Simulation summary

We ran HSE06 on the (Cd_Ga + Mn_Ga) complex in wurtzite gallium mononitride (#186) (charge -1, spin 2, about Cs symmetry, nucleus: Mn with 4 N at 1.87 to 2.01 Å, part of the defect and with the most spin) (remark: transition-metal guests' couplings missed their lab check; the orbital term is left out, and may be large) and found that its isotropic hyperfine constant a of ⁵⁵Mn is -101 MHz and its ⁵⁵Mn anisotropic hyperfine coupling b (A∥ = a + 2b) is -19.9 MHz.